First-principles data

According to r2SCAN+U+rVV10, trigonal NiHfCl6 [P-31c, no. 163] (at 300 K) has an a-axis lattice thermal conductivity of 2.9 W/m·K, a κ_L along b of 2.9 W/m·K and a lattice thermal conductivity κ_l in the c direction of 0.76 W/m·K. According to r2SCAN+rVV10, chalcopyrite CuGaTe2 [I-42d] (at 300 K) has an a-axis lattice thermal conductivity of 13 W/m·K, a κ_L along b of 13 W/m·K and a lattice thermal conductivity κ_l in the c direction of 13 W/m·K. Experimentally, it has a thermal conductivity of 0.064 W/(cm K) (chalcopyrite). At the r2SCAN+rVV10 level, monoclinic Zr2TeS3 [C2/m, no. 12] (at 600 K) shows an a-axis lattice thermal conductivity of 1.1 W/m·K, a κ_L along b of 4.2 W/m·K and a lattice thermal conductivity κ_l in the c direction of 2.9 W/m·K. According to r2SCAN, monoclinic ZrSi2O6 [C2/c, no. 15] (at 600 K) has a lattice thermal conductivity κ_L of 4.5 W/m·K, an isotopically pure lattice thermal conductivity of 4.5 W/m·K, a lattice thermal conductivity κ_L for 100 nm grains of 3.6 W/m·K, a lattice contribution to the thermal diffusivity of 1.6 mm²/s, a ρc_v of 2.79 MJ/(m³ K) and a heat-capacity-weighted mean anharmonic linewidth relative to frequency (%) of 2.7. At the r2SCAN level, tetragonal lithium tellurate [P4122, no. 91] (at 300 K) shows an a-axis lattice thermal conductivity of 4.2 W/m·K, a κ_L along b of 4.2 W/m·K and a lattice thermal conductivity κ_l in the c direction of 4.0 W/m·K. According to r2SCAN+U, rhombohedral NiPdO3 [R-3, no. 148] (at 300 K) has a lattice thermal conductivity κ_L of 25 W/m·K, an isotopically pure lattice thermal conductivity of 26 W/m·K, a lattice thermal conductivity κ_L for 100 nm grains of 12 W/m·K, a lattice contribution to the thermal diffusivity of 8.5 mm²/s, a ρc_v of 2.98 MJ/(m³ K) and a heat-capacity-weighted mean anharmonic linewidth relative to frequency (%) of 0.80. According to r2SCAN+rVV10, hexagonal W3MoSe8 [P-6m2, no. 187] (at 300 K) has an a-axis lattice thermal conductivity of 54 W/m·K, a κ_L along b of 54 W/m·K and a lattice thermal conductivity κ_l in the c direction of 1.4 W/m·K. At the r2SCAN+rVV10 level, monoclinic TiSnO3 [P21/m, no. 11] (at 300 K) shows an a-axis lattice thermal conductivity of 2.3 W/m·K, a κ_L along b of 5.3 W/m·K and a lattice thermal conductivity κ_l in the c direction of 3.4 W/m·K. According to r2SCAN, trigonal Zn3MnS4 [P3m1, no. 156] (at 300 K) has an a-axis lattice thermal conductivity of 23 W/m·K, a κ_L along b of 23 W/m·K and a lattice thermal conductivity κ_l in the c direction of 19 W/m·K. At the r2SCAN+rVV10 level, orthorhombic Rb2Pt3S4 [Fmmm, no. 69] (at 300 K) shows an a-axis lattice thermal conductivity of 3.7 W/m·K, a κ_L along b of 3.1 W/m·K and a lattice thermal conductivity κ_l in the c direction of 0.60 W/m·K. At the r2SCAN+rVV10 level, tetragonal CuAuIn2Te4 [I-4, no. 82] (at 300 K) shows an a-axis lattice thermal conductivity of 1.1 W/m·K, a κ_L along b of 1.1 W/m·K and a lattice thermal conductivity κ_l in the c direction of 0.83 W/m·K. According to r2SCAN+rVV10, rhombohedral SrGe2P2 [R-3m, no. 166] (at 600 K) has an a-axis lattice thermal conductivity of 3.3 W/m·K, a κ_L along b of 3.3 W/m·K and a lattice thermal conductivity κ_l in the c direction of 1.7 W/m·K. According to r2SCAN, trigonal BaNbVO6 [P3, no. 143] (at 300 K) has a lattice thermal conductivity κ_L of 2.7 W/m·K, an isotopically pure lattice thermal conductivity of 2.7 W/m·K, a lattice thermal conductivity κ_L for 100 nm grains of 2.3 W/m·K, a lattice contribution to the thermal diffusivity of 1.3 mm²/s, a ρc_v of 2.11 MJ/(m³ K) and a heat-capacity-weighted mean anharmonic linewidth relative to frequency (%) of 4.2. According to r2SCAN, Cu2CdSiSeS3 [Cm] (at 300 K) has a lattice thermal conductivity κ_L of 3.9 W/m·K, an isotopically pure lattice thermal conductivity of 3.9 W/m·K, a lattice thermal conductivity κ_L for 100 nm grains of 1.7 W/m·K, a lattice contribution to the thermal diffusivity of 2.1 mm²/s, a ρc_v of 1.87 MJ/(m³ K) and a heat-capacity-weighted mean anharmonic linewidth relative to frequency (%) of 3.2. At the r2SCAN level, monoclinic Bi2TeO6 [P21/c, no. 14] (at 600 K) shows an a-axis lattice thermal conductivity of 2.5 W/m·K, a κ_L along b of 1.0 W/m·K and a lattice thermal conductivity κ_l in the c direction of 1.4 W/m·K. At the r2SCAN+rVV10 level, monoclinic indium monosulfide [C2/m, no. 12] (at 600 K) shows a lattice thermal conductivity κ_L of 2.5 W/m·K, an isotopically pure lattice thermal conductivity of 2.5 W/m·K, a lattice thermal conductivity κ_L for 100 nm grains of 1.9 W/m·K, a lattice contribution to the thermal diffusivity of 1.5 mm²/s, a ρc_v of 1.73 MJ/(m³ K) and a heat-capacity-weighted mean anharmonic linewidth relative to frequency (%) of 4.6. At the r2SCAN level, double perovskite Sr2YbSbO6 (at 600 K) shows an a-axis lattice thermal conductivity of 2.0 W/m·K, a κ_L along b of 1.9 W/m·K and a lattice thermal conductivity κ_l in the c direction of 2.0 W/m·K. According to r2SCAN+rVV10, monoclinic Mg2Sn2As3P [C2, no. 5] (at 600 K) has a lattice thermal conductivity κ_L of 5.4 W/m·K, an isotopically pure lattice thermal conductivity of 5.5 W/m·K, a lattice thermal conductivity κ_L for 100 nm grains of 2.8 W/m·K, a lattice contribution to the thermal diffusivity of 3.6 mm²/s, a ρc_v of 1.52 MJ/(m³ K) and a heat-capacity-weighted mean anharmonic linewidth relative to frequency (%) of 2.2. According to r2SCAN, Li2MnSnS4 [Pc] (at 300 K) has a lattice thermal conductivity κ_L of 6.8 W/m·K, an isotopically pure lattice thermal conductivity of 6.9 W/m·K, a lattice thermal conductivity κ_L for 100 nm grains of 3.5 W/m·K, a lattice contribution to the thermal diffusivity of 4.1 mm²/s, a ρc_v of 1.66 MJ/(m³ K) and a heat-capacity-weighted mean anharmonic linewidth relative to frequency (%) of 1.3. According to r2SCAN+rVV10, tetragonal RbCuMnTe2 [I-4m2, no. 119] (at 300 K) has an a-axis lattice thermal conductivity of 1.4 W/m·K, a κ_L along b of 1.4 W/m·K and a lattice thermal conductivity κ_l in the c direction of 0.70 W/m·K. According to r2SCAN+rVV10, tetragonal YBiOS2 [P4/nmm, no. 129] (at 600 K) has an a-axis lattice thermal conductivity of 3.2 W/m·K, a κ_L along b of 3.2 W/m·K and a lattice thermal conductivity κ_l in the c direction of 0.84 W/m·K. At the r2SCAN level, orthorhombic Cd2GeAs4 [Pnma, no. 62] (at 600 K) shows an a-axis lattice thermal conductivity of 1.1 W/m·K, a κ_L along b of 1.8 W/m·K and a lattice thermal conductivity κ_l in the c direction of 1.4 W/m·K. At the r2SCAN level, Mg2Pt3O8 [C2/m] (at 600 K) shows a lattice thermal conductivity κ_L of 13 W/m·K, an isotopically pure lattice thermal conductivity of 13 W/m·K, a lattice thermal conductivity κ_L for 100 nm grains of 7.6 W/m·K, a lattice contribution to the thermal diffusivity of 3.9 mm²/s, a ρc_v of 3.26 MJ/(m³ K) and a heat-capacity-weighted mean anharmonic linewidth relative to frequency (%) of 2.3. At the r2SCAN+U level, LiNbO3-type nickel titanate (at 600 K) shows an a-axis lattice thermal conductivity of 6.3 W/m·K, a κ_L along b of 6.3 W/m·K and a lattice thermal conductivity κ_l in the c direction of 6.3 W/m·K.